DFT results

Al4NP2As [Pm] by PET-MAD-S 1.6 (machine-learned potential) (remark: without LO-TO splitting) -> top zone-centre optical mode 617 cm⁻¹